Simulation summary

When the (110) surface of PtPb3Bi in P42/mnm (ending in Bi over 4 Pb) is calculated with r²SCAN+rVV10, the specific surface energy is 0.44 J/m^2. We ran r²SCAN on the Mg_Al–Hᵢ complex in θ-alumina and found that its metastable (0/-) CTL above the VBM is 5.08 eV and its metastable (-/2-) CTL above the VBM is 3.11 eV.